TlBiS2 in P63/mmc by r2SCAN meta-GGA → calculated minimum vertical gap between the valence and conduction bands 0.87 eV; vs observed: TlBiS2 (R-3m): band gap = 0.4 eV
Cd2GeAs4 in Pnma by HSE06 hybrid DFT → calculated minimum vertical gap between the valence and conduction bands 0.92 eV
Zr4VMo12SbO48 in P3 by HSE06 hybrid DFT → calculated minimum vertical gap between the valence and conduction bands 2.00 eV, calculated E_g (with SOC) 1.98 eV
CuGaTe2 in Pna21 by HSE06 hybrid DFT → calculated minimum vertical gap between the valence and conduction bands 1.46 eV, calculated E_g (with SOC) 1.18 eV; vs observed: CuGaTe2 (chalcopyrite, I-42d): band gap = 1.2 eV (300 K), band gap = 1.23 eV
Li2ZnMo2O8 in R3 by HSE06 hybrid DFT → calculated minimum vertical gap between the valence and conduction bands 5.74 eV
B4O3N2 in Cmcm by HSE06 hybrid DFT → calculated minimum vertical gap between the valence and conduction bands 6.45 eV
Cs2P2S6 in Immm by HSE06 hybrid DFT → calculated minimum vertical gap between the valence and conduction bands 3.00 eV, calculated E_g (with SOC) 2.98 eV
HfZr3O8 in P1 by HSE06 hybrid DFT → calculated minimum vertical gap between the valence and conduction bands 5.74 eV
RbSiF5 in P212121 by HSE06 hybrid DFT → calculated minimum vertical gap between the valence and conduction bands 9.84 eV
Ac4PoTe5 in Pmc21 by r2SCANh → calculated minimum vertical gap between the valence and conduction bands 1.12 eV, calculated E_g (with SOC) 0.81 eV, calculated density 7.58 g/cm3, energy above the convex hull of competing phases -4 meV per atom
K2MoTe2 in Cmce by r2SCAN meta-GGA → calculated minimum vertical gap between the valence and conduction bands 0.42 eV, calculated E_g (with SOC) 0.39 eV
InGa2Te3 in C2/m by HSE06 hybrid DFT → calculated minimum vertical gap between the valence and conduction bands 1.76 eV
Ba2SbN3 in Cmc21 by HSE06 hybrid DFT → calculated minimum vertical gap between the valence and conduction bands 2.27 eV, calculated E_g (with SOC) 2.25 eV
Pm3BiO6 in Ia-3 by HSE06 hybrid DFT (remark: 4f levels left out) → calculated minimum vertical gap between the valence and conduction bands 3.52 eV, calculated E_g (with SOC) 3.30 eV
Li4CdZnIn4Se4S6 in P21/m by HSE06 hybrid DFT → calculated minimum vertical gap between the valence and conduction bands 2.39 eV
Hf2TaO5N in P-1 by HSE06 hybrid DFT → calculated minimum vertical gap between the valence and conduction bands 4.18 eV, calculated density 10.37 g/cm3, energy above the convex hull of competing phases 17 meV per atom